Sr2La2MgTi3O12 (P1) by DFT-r2SCAN (remark: signs depend on the cell's orientation) -> piezoelectric strain coefficient (d11) -16.0 pC/N, piezoelectric strain coefficient (d12) -8.9 pC/N, piezoelectric strain coefficient (d13) 5.9 pC/N, piezoelectric strain coefficient (d14) 0.9 pC/N, piezoelectric strain coefficient (d15) -5.9 pC/N, piezoelectric strain coefficient (d16) -6.7 pC/N
RuSbAs (Pmn2₁) by DFT-r2SCAN (remark: signs depend on the cell's orientation) -> piezoelectric strain coefficient (d15) 0.4 pC/N, piezoelectric strain coefficient (d24) 0.5 pC/N, piezoelectric strain coefficient (d31) -0.5 pC/N, piezoelectric strain coefficient (d32) -0.4 pC/N, piezoelectric strain coefficient (d33) 0.7 pC/N
SrHfGe2O7 (C2) by DFT-r2SCAN (remark: signs depend on the cell's orientation) -> piezoelectric strain coefficient (d14) 5.3 pC/N, piezoelectric strain coefficient (d16) 4.5 pC/N, piezoelectric strain coefficient (d21) 1.1 pC/N, piezoelectric strain coefficient (d22) -3.1 pC/N, piezoelectric strain coefficient (d23) -1.1 pC/N, piezoelectric strain coefficient (d25) 3.2 pC/N
Sr₂B₅O₉(OH)·H₂O (P1) by DFT-r2SCAN (remark: signs depend on the cell's orientation) -> piezoelectric strain coefficient (d11) 3.1 pC/N, piezoelectric strain coefficient (d12) -0.8 pC/N, piezoelectric strain coefficient (d13) 0.1 pC/N, piezoelectric strain coefficient (d14) 0.9 pC/N, piezoelectric strain coefficient (d15) 3.5 pC/N, piezoelectric strain coefficient (d16) -3.3 pC/N